Computed values

Mg4RhPtSn2 (P-6m2, no. 187) / r2SCAN / shear modulus: 46.4 GPa / Young's modulus: 119 GPa / Poisson ratio: 0.29 / density: 6.79 g/cm³ / hydrostatic bulk modulus: 89.3 GPa / universal anisotropy index: 0.57
Cs2SeI2Br4 (I4/mmm) / r²SCAN+rVV10 / calculated band gap: 0.62 eV
La3RhAuO (P21/m) / r2SCAN / interband ε2 (3 eV): 10 / interband ε2 (5 eV): 6.8
FrCrMo2O8 (P-3m1, no. 164) / r²SCAN+U / Curie Weiss temperature: -13 K
HfNb2Mn (Immm) / r2SCAN / unscreened plasma energy of free electrons: 5.10 eV / least unscreened plasma energy over polarisations: 4.40 eV / lowest plasmon: 13.14 eV / sunlight absorbed by an opaque piece: 37 % / daylight through a 10 nm film: 12 % / width of hyperbolic range: 0.00 eV
Sc3V2Si3 (P6_3/mcm, no. 193) / r2SCAN / shear modulus: 88.7 GPa / Young's modulus: 206 GPa / Poisson ratio: 0.16 / density: 4.00 g/cm³ / hydrostatic bulk modulus: 99.4 GPa / universal anisotropy index: 0.15
RbO2H2F (P-42_1m, no. 113) / r2SCAN / energy above hull: 146 meV/atom / cohesive energy: 3.36 eV/atom / density: 2.91 g/cm³
Na2Ag2NiCl6 (C2/m, no. 12) / r²SCAN+U+rVV10 / electrons per atom (filled shells, Ag 4d): 9.9 / band centre from the valence band top (filled shells, Ag 4d): -1.70 eV / electrons per atom (filled shells, Ni 3d): 8.3 / band centre from the valence band top (filled shells, Ni 3d): -3.78 eV / electrons per atom (filled shells, Cl 3p): 5.6 / band centre from the valence band top (filled shells, Cl 3p): -2.67 eV
SrPd6As4 (P-6m2, no. 187) / r2SCAN / absorption of a small sphere in water (400 to 700 nm): 22 μm²/μm³ / absorption of a small sphere in water (700 to 1350 nm): 6.1 μm²/μm³
Cs2MnSnTe4 (Fddd, no. 70) / r²SCAN+rVV10 / elastic constant (C11): 30.6 GPa / elastic constant (C12): 10.4 GPa / elastic constant (C13): 8.1 GPa / elastic constant (C22): 16.1 GPa / elastic constant (C23): 8.9 GPa / elastic constant (C33): 25.5 GPa
CaLaY2Bi4 (P2/m, no. 10) / r²SCAN+rVV10 (remark: metallic, and in good metals electrons carry most of the heat) / bulk over shear modulus: 2.33 / longitudinal sound speed: 3.29 km/s / transverse sound speed: 1.72 km/s / mean sound speed: 1.92 km/s / Debye temperature: 178 K / minimum lattice thermal conductivity: 0.36 W/(m K)
LiPd2Al4 (R-3m, no. 166) / r2SCAN / formation energy: -0.67 eV per atom